Computed values

| crystal | system | theory | remark | result |
|---|---|---|---|---|
| a-InGaZnO₄ (cooling rate 3 K/ps) | In atom (with a share of the trapped electrons; neighbours O at 2.18, 2.19, 2.30, 2.30 and 2.32 Å; nearest metal Ga at 3.15 Å; 3.68 Å from the defect) at interstitial H (charge -1; as a hydroxyl; nearest metals Ga at 2.4 Å, In at 2.5 Å, In at 2.8 Å, In at 3.2 Å and Zn at 3.3 Å) | r²SCAN | a learned potential made the glass; it may ionize in a larger cell; metals trap two of the electrons, and in HSE06 such forms are almost never as stable as charge +1; includes a lasting rearrangement of the glass | defect-induced increase in the s-electron population of the atom's sphere 0.13 |
| single Co atom on S-deficient freestanding monolayer 1H-WS₂, one S atom removed from the top surface | landing site for approach from below | r²SCAN+rVV10 | - | Co Bader charge 0.61 e; μ_Co (Hirshfeld) 1.58 μ_B; total spin magnetic moment 1 μ_B; r_min(Co–S) 2.13 Å; r_min(Co–W) 2.59 Å |
| the gas-phase ion-pair formation e⁻ + 4-CF3C6H4NH2 → C7H5F3N⁺ (SMILES [NH]c1ccc(C(F)(F)F)cc1) + H⁻ + e⁻ | parent molecule: 4-(trifluoromethyl)aniline | ωB97M-V//ωB97X-D3(BJ) | not checked against measurements | thermochemical onset at 0 K 11.64 eV |
| calcium-doped ZrO₂ in the polar Pca2_1 phase, Ca on 3.12% of cation sites with compensating V_O on 1.56% of O sites | film orientation (111), biaxial strain -2%, alloy model: one Zr₃₁CaO₆₃ SQS, domain state: single, tensor axes: 1 = long axis, 3 = P direction from the fluorite reference | r²SCAN+rVV10 | not checked against measurements | elastic modulus C44 86 GPa; elastic modulus C55 87 GPa; elastic modulus C66 121 GPa |
| gas-phase dissociative ionization e⁻ + SiCl2(OiPr) → SiCl2 + OiPr⁺ (rearranged) + 2 e⁻ | - | CCSD(T)//ωB97X-D3(BJ) | not checked against measurements | thermochemical onset at 0 K 8.83 eV |
| Hf_Co in CoSi(100) (Co/Si-terminated, site depth 0.9 Å) | - | rev-vdW-DF2 | this method missed its lab check on pure metals | energy change on moving the impurity to this site from an equivalent site 4.3 Å below the surface -2.63 eV |
| a-Al₂O₃ slab with 7.2 surface OH per nm² | reaction OctPO3H2 → C8H18O3P* + H* (by O-H scission; OctPO3H2 = octylphosphonic acid), 2.22 nm² supercell, gas pressure 10 Pa | transition-state theory on HSE06-D3(BJ)//r²SCAN+rVV10 | r2SCAN+rVV10 missed its lab check on sticking probabilities; includes a surface proton's move; one patch of a glass that a learned potential made; other bonds change too; the product can fall back, so it assumes a further step that takes 1 s; the slab has a lower form | log10 of net reaction events per site per second at 150 °C, disregarding competing reactions -1.9; log10 of net reaction events per site per second at 250 °C, disregarding competing reactions -1.4; log10 of net reaction events per site per second at 350 °C, disregarding competing reactions -1.0; log10 of net reaction events per site per second at 450 °C, disregarding competing reactions -0.8 |
| Si_1 on clean GaN(101̄0) | - | r²SCAN+rVV10 | not checked against measurements; the adatom is metastable, as it's lower once it enters or rearranges the surface | adatom adsorption energy E_ads (gas-phase atom as zero, negative if bound) -3.587 eV |